Calculations on TcCuAl2 (Fm-3m, #225) with r2SCAN yield a magnetic moment per atom of 0.0 μB/atom.
With r2SCAN, we obtain for monoclinic Bi2O3 a minimum direct band gap in r2SCAN (starting point of the model) of 2.91 eV. When Bi2O3 (β, tetragonal, P-421c) is measured, the band gap is 2.58 eV.
With r2SCAN, we obtain for Sr2InTaO6 (P21/c) (temperature: 300) a largest eigenvalue of κ_lat (r2SCAN, phonon BTE, T = 300 K) of 4.16 W/(m K), a direction-averaged phonon thermal conductivity of the isotopically pure crystal at 300 K from the Boltzmann transport equation with r2SCAN of 4.03 W/(m K), a relative weight of four-phonon processes in the scattering of heat-conducting phonons at 300 K (r2SCAN Boltzmann transport) of 9.0 %, a mean free path above which phonons carry half of the heat at 300 K (Boltzmann transport, r²SCAN) of 24.5 nm, a lattice thermal conductivity along the a axis at 300 K from the Boltzmann transport equation with r2SCAN of 3.98 W/(m K) and a phonon thermal conductivity along b at 300 K from r²SCAN Boltzmann transport calculations of 3.93 W/(m K).
With HSE06, we obtain for Y5ScN6 (C2/m, #12) a magnetic moment per atom of 0.0 μB/atom.
With r2SCANh, we obtain for LiCaSb (Pnma, #62) a static k value of 16.
With HSE06, we obtain for LiAlMo2O8 (P-1, #2) a calculated band gap of 5.3 eV.
With r2SCAN+U, we obtain for spinel CdFe2O4 (Fd-3m) a mass density of 5.75 g/cm³ and an energy above the lowest-energy combination of other phases of 15 meV per atom. Measurements on it find a density of 5.76 g/cm³ (spinel, X-ray density).
With r2SCAN, we obtain for Ti11O18 (P1, #1) a mass density of 4.43 g/cm³, an energy above the lowest-energy combination of other phases of 23 meV per atom, a cohesion energy of 6.74 eV atom⁻¹ and a DOS at EF of 0.29 per eV per atom.
With HSE06, we obtain for AlThSbO6 (P312, #149) a calculated smallest valence-to-conduction band separation at the same k-point of 6.02 eV, a mass density of 7.05 g/cm³ and an energy above the lowest-energy combination of other phases of 12 meV per atom.
Calculations on Bi2SnSe4 (R-3m, #166) with vdW-DF3-opt2 yield a formation enthalpy of -0.4 eV atom⁻¹.
Calculations on Fe3Co4Si (I4/mmm) with r2SCAN+DMFT at 600 K with a fixed double counting, paramagnetic, with an assumed rate for phonons yield a DMFT resistivity at 600 K of 138 uOhm cm and a DMFT Seebeck coefficient at 600 K of -19.9 μV/K.
With HSE06, we obtain for Cd2ZnS3 (Cmc2_1, #36) a calculated band gap of 2.5 eV.
With HSE06, we obtain for Ba3AlSbO7 (I4mm, #107) a magnetic moment per atom of 0.0 μB/atom.
Calculations on Hg3SeS2 (Cc, #9) with r2SCAN yield a λ (r2SCAN, 0.1 holes/atom) of 0.21, a r2SCAN logarithmically averaged phonon energy ħω_log at a doping of 0.1 holes per atom of 6.3 meV, a r2SCAN-based critical temperature for superconductivity in anisotropic theory under p-type doping of 0.1 holes per atom of 0.0 K and a superconducting critical temperature Tc at a hole concentration of 0.1 per atom in r2SCAN of 0.0 K.
Calculations on Ag2HgSiTe3Se (Cm, #8) with HSE06, with r2SCAN's spin-orbit correction yield a calculated photodiode band gap of 0.84 eV.
Calculations on the CaGeSe2 (001) surface (Pm, #6) with r2SCAN+rVV10 (remark: may be polar) yield a surface energy of 0.6 J m-2.
Calculations on Pr2Ir3Al9 (Cmcm, #63) with r2SCAN yield a mass density of 7.59 g/cm³, an energy above the lowest-energy combination of other phases of -114 meV per atom and a DOS at EF of 0.33 per eV per atom.
Calculations on Zr5Al2C3 (R-3m, #166) with r2SCAN yield a compression modulus of 142 GPa.
Calculations on ZrSeS (P21/m) with r2SCAN+rVV10 yield a shear elastic modulus of 24 GPa and a modulus of elasticity of 58 GPa.
Calculations on BiIn4Te3 (I4/mmm, #139) with r2SCAN yield a magnetic moment per atom of 0.0 μB/atom.
Calculations on Sr8Bi4H2O (I4/mmm) with HSE06 yield a calculated smallest valence-to-conduction band separation at the same k-point of 1.54 eV.
With r2SCAN, we obtain for Sc6Sn2O (P-3m1, #164) an atomic volume of 20 Å³ per atom.
With the bands' velocities (r2SCAN, with PBEsol's spin-orbit correction), we obtain for Ta6RhAu (Pm-3, #200) a plasma energy ħω_p (r2SCAN) of 2.67 eV.
With derived from HSE06 and from r2SCAN's bands fitted to HSE06's (with spin-orbit coupling), we obtain for CdAlBiTe (Pca21) (temperature: 300, bands: hse06, carriers: electrons, doping: 19) a calculated band gap with SOC of 0.45 eV.
Calculations on Gd3GaO6 (Cmc21) with HSE06, on the structure from r2SCAN, of the electrons alone, at long wavelengths yield an optical birefringence from the HSE06 hybrid functional of 0.032 and a n_HSE06 of 1.951.
Calculations on BeZnSn2As4 (I-42m, #121) with Boltzmann equation in r2SCAN+rVV10 yield a coherence fraction κC/(κP + κC) at 300 K from r2SCAN BTE calculations of 0.46 %, a κL,max/κL,min (r2SCAN+vdW, 300 K) of 1.24, a lowest directional κL at 300 K (r2SCAN+vdW) of 17.68 W/(m K), a mean relative phonon linewidth at 300 K (dispersion-corrected r2SCAN) of 0.5 % and a BTE-calculated mean phonon thermal conductivity κph at 300 K using the r²SCAN functional of 20.48 W/(m K).
With r2SCAN+rVV10, we obtain for the InGaS3 (0001) surface (P6_1, #169) (remark: may be polar) a surface energy of 0.7 J m-2.
With r2SCAN+rVV10, we obtain for TaS2 (P-6m2, #187) (remark: the magnetic order is undecided) a magnetic moment per atom of 0.2 μB/atom.
Calculations on VMnCoGa (P-43m, #215) with r2SCAN yield an atomic volume of 12 Å³ per atom.
Calculations on Sc2C (P-3m1, #164) with r2SCAN+D4 yield a magnetic moment per atom of 0.0 μB/atom.
With G₀W₀@r2SCAN, before the exciton, we obtain for ZnAlPS (R3m, #160) a calculated G₀W₀ quasiparticle gap (excitonic effects neglected) of 3.43 eV.
Calculations on NdMn4Al8 (I4/mmm) with r2SCAN yield an atomic volume of 16 Å³ per atom.